Computed values

rev-vdW-DF2 predicts that the reaction Rh(cyclo[CH2CHCHCHCHCH])(MeCp)* → Rh(MeCp)* + cyclo[CH2CHCHCHCHCH]* on Rh(111) (remark: the barrier may be too low, as DFT didn't follow the whole path; the barrier may be far too high, as the path may not begin at the reactant's lowest pose) has a Rh–C distance in the transition state, breaking bond of 2.42 Å, a magnitude of the TS imaginary frequency with the slab atoms held fixed of 81 cm⁻¹, a net charge on the adsorbate at the saddle point (Bader partitioning) of -0.20 e and a ZPE difference between transition state and initial state of -0.04 eV.